Calculated properties

Calculations on the band of the Mo-Cl stretch of Cl bonded to two Co and Mo (one mode per cell) at the reacting site after the step MoCl5 → MoCl4* + Cl* on bare Co(0001) (0.8 nm² cell) with GGA-PBEsol (remark: the product may have lower forms) yield a mean length of the stretching bonds of 2.389 Å. With RPBE on r2SCAN geometries, we obtain for vacancy-mediated migration of Os in nickel monoaluminide (NiAl) (Pm-3m, #221) (on Ni's site, paired with a vacancy of Ni, rich limits set by the pure elements or spontaneous vacancies, ignoring other compounds) (remark: the same calculation in r2SCAN missed its lab check; diffusion in real samples may be far faster) an activation energy of diffusion with equilibrium vacancies (Ni-rich) of 4.52 eV and an activation energy of diffusion with equilibrium vacancies (Al-rich) of 3.48 eV. With CCSD(T)//PBE0-D3(BJ), we obtain for the gas-phase reaction CuCl → Cu + Cl (remark: the program warned about an electronic state) a bond dissociation enthalpy at 298 K of 363.9 kJ/mol. Calculations on a K-for-Al substitution in CuAu-ordered Ga₀.₅Al₀.₅As (an ordered alloy) with DD-RSH-CAM yield a highest stable charge of 1 e and a lowest stable charge of -2 e. With rev-vdW-DF2, we obtain for MoO₂Cl₂* → MoO₂Cl* + Cl* on the Si-terminated tetragonal MoSi₂(112) surface with 4.0 N(CH₃)₂/nm² preadsorbed (1.24 nm² cell) (remark: the saddle has no imaginary mode on a rigid slab; the surface itself rearranges) a Mo-Cl distance in the transition state (breaking bond) of 3.44 Å, a net Bader charge on the adsorbate in the transition state of -3.16 e and a zero-point correction to the forward barrier of -0.01 eV. Calculations on gaseous Ta(NtBu) (name: (tert-butylimido)tantalum) with binary-encounter-Bethe (BEB) theory on G0W0 levels//ωB97X-D3(BJ) (remark: not checked against measurements) yield a peak total electron-impact ionization cross section of 21.1 Å² and an electron energy at the peak of the ionization cross section of 65 eV. Calculations on the reaction CH2C* → CHC* + H* on Al/Ru-terminated RuAl(110) with optB88-vdW//rev-vdW-DF2 (remark: the same calculation in rev-vdW-DF2 missed its lab check) yield an activation barrier from the adsorbed reactant of 0.80 eV. Calculations on the product complex of the gas-phase protolysis Mo((CH3)3CN)2(N(CH3)2)2 + HI → Mo((CH3)3CN)2(N(CH3)2)I + HN(CH3)2 (singlet) with ωB97X-D3(BJ) yield a Mo-N distance (bond that the reaction breaks) of 2.33 Å, a Mo-N Mayer bond order (bond that the reaction breaks) of 0.38, a H-I distance (bond that the reaction breaks) of 2.72 Å, a H-I Mayer bond order (bond that the reaction breaks) of 0.03, a Mo-I distance (bond that the reaction forms) of 2.80 Å and a Mo-I Mayer bond order (bond that the reaction forms) of 0.83. Calculations on the As-Be pair (As(C)–Be(C)) in carbon (C) (Fd-3m, #227) (charge +1) with r2SCAN meta-GGA (remark: such values missed their lab check; one k-point can split like atoms by about 0.3 eV) yield an initial-state C 1s binding-energy shift from the perfect crystal (mean over 3 atoms 1.7 Å from the defect's centre) of 0.19 eV, an initial-state C 1s binding-energy shift from the perfect crystal (mean over 3 atoms 2.5 Å from the defect's centre) of 0.51 eV, an initial-state C 1s binding-energy shift from the perfect crystal (mean over 3 atoms 2.7 Å from the defect's centre) of 1.47 eV, an initial-state C 1s binding-energy shift from the perfect crystal (mean over 2 atoms 2.9 Å from the defect's centre) of 0.73 eV, an initial-state C 1s binding-energy shift from the perfect crystal (mean over 3 atoms 3.1 Å from the defect's centre) of 1.13 eV and an initial-state C 1s binding-energy shift from the perfect crystal (mean over 2 atoms 3.7 Å from the defect's centre) of 0.89 eV. Calculations on the Cu-Li pair (Cu(Zn)–Liᵢ) in wurtzite zinc oxide (charge 0, Cs symmetry) with r2SCAN meta-GGA yield a mean distance from Li to 2 O neighbours (for the defect's Li) of 1.854 Å and a net spin moment of 0 μB. Calculations on the aqueous cleavage of the Ge-N bond of GeF3-NHGe(OH)3 (a cluster model of the oxidised surface of a nitride of Ge) by water (3 further explicit waters, in pure water, associative path) with ωB97M-V/SMD//B3LYP-D4 (remark: this method missed its lab check; the change with temperature is unreliable) yield a Gibbs energy barrier at 80 °C (largest rise from the reactants or any minimum reached first) of 42.5 kJ/mol, a log10 of the Eyring rate per bond in s⁻¹ (80 °C, in pure water) of 6.6, a Gibbs energy barrier at 160 °C (largest rise from the reactants or any minimum reached first) of 42.7 kJ/mol and a log10 of the Eyring rate per bond in s⁻¹ (160 °C, in pure water) of 7.8. With rev-vdW-DF2, we obtain for Al(CH₃)₂_ad on the RhAl(110) facet terminated by both Al and Rh and already bearing CH₃ at a surface density of 7.9 nm⁻² (1.01 nm² cell) a shortest bond from adsorbate Al to surface Rh of 2.49 Å, a Al-C bond length within the adsorbate of 2.00 Å and a C-H bond length within the adsorbate of 1.10 Å. With a mean-field microkinetic model on optB88-vdW//rev-vdW-DF2 (worse than guessing on published processes), we obtain for the Ir(acac)3/N₂H₄ thermal ALD process for Ir on Ir(211) (doses: 10 Pa for 2 s then 100 Pa for 10 s, with 5 s purges, acac: acetylacetonate) (remark: this model missed its lab check; every site acts as a step edge in the model; the model has no sink for the precursor's carbon, so any that stays limits growth; no sign that the precursor is stable) a highest temperature of the ALD window (scanned from 50 to 400 °C) of 400 °C. Calculations on the aqueous cleavage of the Si-H bond of Si(OH)-H on an edge of a ten-atom cage cut from silicon and capped with H, as on a (100) face (a cluster model of silicon) by HF2⁻ with NH4⁺ (3 further explicit waters, etchant at 1 mol/L, its parts already together, an alternative to the lowest path found, associative path) with ωB97M-V/C-PCM//B3LYP-D4 (remark: this method missed its lab check; rough, as a constrained structure stands in for a saddle) yield a Gibbs energy barrier at 25 °C (largest rise from the reactants or any minimum reached first) of 101.4 kJ/mol. Calculations on a nitrogen dangling bond with two Si neighbours and one Ga neighbour plus an added F atom, near the interface of Si₃N₄ grown on the polar faces of Al₀.₂₅Ga₀.₇₅N (1.3 Å into the amorphous Si3N4 from interface 1, the metal face, (0001), of Al0.25Ga0.75N against Si3N4) with HSE06 hybrid DFT (remark: one site in one model; the site was built around H, so may be tight; a lower structure may be missing; the passivant doesn't stay bonded at the defect; the defect moves or rebonds away from this site; not checked against measurements) yield a binding energy (positive if bound) relative to a free F atom (charge -1 before and after) of 2.36 eV, a binding energy (positive if bound) relative to a free F atom (Fermi level at mid-gap of Al0.25Ga0.75N) of 2.62 eV and a binding energy (positive if bound) relative to a free F atom (Fermi level at the CBM of Al0.25Ga0.75N) of 4.48 eV. With HSE06 hybrid DFT, we obtain for C on N's site next to C on N's site in BN (F-43m) (charge +1, spin 1/2, about C2v symmetry, nucleus: B with 3 N at 1.56 to 1.57 Å and 1 C at 1.57 Å, 1.57 Å from the atom with the most spin, mean of 4 alike) (remark: in a test radical the isotropic part was over 25% off the all-electron value) an isotropic ¹¹B hyperfine coupling a of -7.69 MHz and an axial ¹¹B hyperfine coupling b (A∥ = a + 2b) of 1.14 MHz. With DD-r2SCAN, we obtain for the B-vacancy pair (B(Ga)–V(N)) in hexagonal gallium nitride (net spin 1 μB at charge +2 and 0 μB at charge +1, in a metastable form at charge +1) (remark: one charge is never the lowest (negative U); such values missed their lab check) an emission width at 0 K (electron capture at charge +2) of 0.42 eV. With r2SCAN meta-GGA, we obtain for W in an interstitial position in ordered Ga₀.₂₅Al₀.₇₅P (P-43m, #215) (an ordered alloy) (remark: the spin is unsure; a lower state may be missing) a local moment on the W atom (charge +1, in its PAW sphere) of 0.68 μB. Calculations on a Ga atom (neighbours O at 1.86, 1.88 and 1.89 Å; H at 1.62 Å; nearest metal Zn at 2.93 Å; 1.62 Å from the defect) at an O vacancy holding two H (charge 0; as two H on metals; the missing O was bonded to 1 Ga and 3 Zn; nearest metals Ga at 1.8 Å, Zn at 2.1 Å, Zn at 2.2 Å, Zn at 3.1 Å and Zn at 3.2 Å) in amorphous Ga-Zn oxide (Ga:Zn = 1:2) with LAK ΔSCF on r2SCAN geometries (remark: not checked against measurements; a learned potential made the glass; includes a lasting rearrangement of the glass) yield a core-level Ga 2p binding-energy shift (relative to its element's mean in the defect-free film) of 0.56 eV. With RPBE//rev-vdW-DF2, we obtain for MoO₂I adsorbed on the Mo(111) surface (remark: the same calculation in rev-vdW-DF2 missed its lab check on binding energies; a pose with a barely broken bond is lower; some starts fell apart, so it may be short-lived) a harmonic free energy of adsorption at 10 Pa (200 °C) of -3.88 eV, a harmonic free energy of adsorption at 10 Pa (300 °C) of -3.57 eV and a harmonic free energy of adsorption at 10 Pa (400 °C) of -3.26 eV. Calculations on Rh-on-Rh(211) thermal ALD (Rh(hfac)(CO)₂ → B₂H₆) (doses: 10 Pa for 2 s then 100 Pa for 10 s, with 5 s purges, hfac: hexafluoroacetylacetonate) with a mean-field microkinetic model on RPBE//rev-vdW-DF2 (worse than guessing on published processes) (remark: this model missed its lab check; every site acts as a step edge in the model; the precursor already loosens a ligand as it lands; the model has no sink for the precursor's carbon, so any that stays limits growth; saturation is unsure, as dense layers rebuild the surface; no growth of Rh, with solid B favoured; that may be false, as this functional puts deposition too far uphill) yield a net Rh growth per cycle (200 °C) of 0.00 atoms/nm², a net Rh growth per cycle (300 °C) of 0.00 atoms/nm² and a net Rh growth per cycle (400 °C) of 0.00 atoms/nm². Calculations on C on O's site next to Si on Zr's site in monoclinic ZrO2 (P21/c) (charge +1, spin 1/2, on the O site with 4 Zr at a mean 2.21 Å, about C1 symmetry, nucleus: O with 3 Zr at 2.07 to 2.14 Å, 2.74 Å from the atom with the most spin) with HSE06 hybrid DFT (remark: this charge is never the stable one) yield a net p spin on the atom (in its PAW sphere) of 0.015 electrons. Calculations on (V_N + H) near the interface of GaN(0001) with overlying Al₂SiO₅ (0.8 Å into the GaN from interface 2, the N face, (000-1), of GaN against Al2SiO5) with HISS (remark: one site in one model; includes a wider rearrangement of the stack; the passivant doesn't stay bonded at the defect; its depth differs with its charge; not checked against measurements) yield a passivation reaction energy (negative if exothermic) exchanging atoms with H2 molecules (Fermi level at mid-gap of GaN) of -0.48 eV. With RPBE on r2SCAN+rVV10 geometries, we obtain for the Pt(111)/Pca2_1-Hf₀.₅Zr₀.₅O₂(111)/Pt(111) junction in short circuit (6 cation planes thick, ordered alloy, fcc Pt strained to fit the film, abrupt single-domain model, polarization counted from cubic fluorite, with Si in place of all the outermost cations at its top interface) (remark: not checked against measurements; an electrode reconstructed; rough, as the potential in the film isn't linear) a difference between the polarities in the two interfaces' mean electron barrier (polarized up minus down) of -0.93 eV.